We ran r2SCAN on the 193Ir Mössbauer spectrum of Ni4Rh3Ir2 (C2/m) and found that its QS(Ir) is 0.74 mm/s, its EFG tensor eigenvalue Vzz for Ir is 4.74 ×10²¹ V/m² and its asymmetry parameter of the electric field gradient at Ir is 0.27. When the 193Ir Mössbauer spectrum of Ba5Ir2O10 (C2221) is calculated with r2SCAN, the QS(Ir) is 4.83 mm/s, the EFG tensor eigenvalue Vzz for Ir is 31.2 ×10²¹ V/m² and the asymmetry parameter of the electric field gradient at Ir is 0.18. We ran r2SCAN on the Mössbauer hyperfine parameters of 193Ir in Au1 Ir2 Sn4 (R-3m) and found that its QS(Ir) is -1.47 mm/s, its EFG tensor eigenvalue Vzz for Ir is -9.52 ×10²¹ V/m² and its asymmetry parameter of the electric field gradient at Ir is 0.00. When the Mössbauer hyperfine parameters of 197Au in Au1 Br1 F8 Rb2 (Immm) is calculated with r2SCAN, the QS(Au) is -2.00 mm/s, the EFG tensor eigenvalue Vzz for Au is -18.6 ×10²¹ V/m² and the asymmetry parameter of the electric field gradient at Au is 0.27. When the Mössbauer hyperfine parameters of 197Au in Al1 Au2 Cu1 (C2/m) is calculated with r2SCAN, the QS(Au) is -0.63 mm/s, the EFG tensor eigenvalue Vzz for Au is -5.27 ×10²¹ V/m² and the asymmetry parameter of the electric field gradient at Au is 0.89. When the Mössbauer hyperfine parameters of 193Ir in Fe1 Ir2 Mo1 (I4/mmm) is calculated with r2SCAN, the QS(Ir) is 0.69 mm/s, the EFG tensor eigenvalue Vzz for Ir is 4.47 ×10²¹ V/m² and the asymmetry parameter of the electric field gradient at Ir is 0.00. When the Mössbauer hyperfine parameters of 197Au in Au1 Ta1 Zr2 (Pmmm) is calculated with r2SCAN, the QS(Au) is -2.60 mm/s, the EFG tensor eigenvalue Vzz for Au is -23.4 ×10²¹ V/m² and the asymmetry parameter of the electric field gradient at Au is 0.54. We ran r2SCAN on the Mössbauer hyperfine parameters of 197Au in Au1 Ti1 V1 (P4/nmm) and found that its QS(Au) is -1.91 mm/s, its EFG tensor eigenvalue Vzz for Au is -18.0 ×10²¹ V/m² and its asymmetry parameter of the electric field gradient at Au is 0.00. When the Mössbauer hyperfine parameters of 193Ir in Ce1 Ge1 Ir1 (Pnma) is calculated with r2SCAN, the QS(Ir) is 4.35 mm/s, the EFG tensor eigenvalue Vzz for Ir is 28.1 ×10²¹ V/m² and the asymmetry parameter of the electric field gradient at Ir is 0.15. When the Mössbauer hyperfine parameters of 197Au in Au1 Ca4 Cu1 (C2/c) is calculated with r2SCAN, the QS(Au) is -1.48 mm/s, the EFG tensor eigenvalue Vzz for Au is -13.9 ×10²¹ V/m² and the asymmetry parameter of the electric field gradient at Au is 0.14. When the Mössbauer hyperfine parameters of 193Ir in Bi1 Ir1 N1 Sr2 (P4/mmm) is calculated with r²SCAN+rVV10, the QS(Ir) is -8.82 mm/s, the EFG tensor eigenvalue Vzz for Ir is -57.2 ×10²¹ V/m² and the asymmetry parameter of the electric field gradient at Ir is 0.00. We ran r²SCAN+rVV10 on the 193Ir Mössbauer spectrum of Ba6IrBi2 (P21/c) and found that its QS(Ir) is 0.82 mm/s, its EFG tensor eigenvalue Vzz for Ir is 4.77 ×10²¹ V/m² and its asymmetry parameter of the electric field gradient at Ir is 0.88.